Computed values

the reaction CH3CH(CH3)CH2CH(CH3)CH3* → CH3CH(CH3)CH2C(CH3)CH3* + H* on Ru(0001)
functional: harmonic transition-state theory on RPBE//rev-vdW-DF2
remark: the reactant is unbound in this method, so this means little
log10 of the forward rate coefficient in s⁻¹ at 200 °C: 0.2
log10 of the forward rate coefficient in s⁻¹ at 300 °C: 2.3
log10 of the forward rate coefficient in s⁻¹ at 400 °C: 3.8

reaction Al(EtCp)Cl* → AlCl* + (EtCp)* on Al/Ni-terminated NiAl(110)
functional: harmonic transition-state theory on r²SCAN+rVV10//rev-vdW-DF2
remark: the same calculation in rev-vdW-DF2 missed its lab check on barriers; the saddle has no imaginary mode on a rigid slab
log10 of the forward rate coefficient in s⁻¹ at 200 °C: 8.0
log10 of the forward rate coefficient in s⁻¹ at 300 °C: 8.7
log10 of the forward rate coefficient in s⁻¹ at 400 °C: 9.3
300 °C reverse rate constant per site at unit coverages, log10(k/s⁻¹): 9.7

bond scission in SiHCl* yielding SiH* + Cl* on Si-terminated TiSi(210) (axes chosen so that b < c < a)
functional: harmonic transition-state theory on r²SCAN+rVV10//rev-vdW-DF2
remark: the same calculation in rev-vdW-DF2 missed its lab check on barriers
log10 of the forward rate coefficient in s⁻¹ at 200 °C: 11.2
log10 of the forward rate coefficient in s⁻¹ at 300 °C: 11.4
log10 of the forward rate coefficient in s⁻¹ at 400 °C: 11.6
300 °C reverse rate constant per site at unit coverages, log10(k/s⁻¹): 11.4

CH3OH(ads) → CH3(ads) + OH(ads) on IrSi(011) with Si termination, axes b < a < c
functional: harmonic transition-state theory on optB88-vdW//rev-vdW-DF2
remark: the same calculation in rev-vdW-DF2 missed its lab check on barriers
log10 of the forward rate coefficient in s⁻¹ at 200 °C: 3.4
log10 of the forward rate coefficient in s⁻¹ at 300 °C: 5.1
log10 of the forward rate coefficient in s⁻¹ at 400 °C: 6.4
300 °C reverse rate constant per site at unit coverages, log10(k/s⁻¹): -11.2
common logarithm of the reaction probability per molecule striking the surface from the gas at 300 °C: -3.4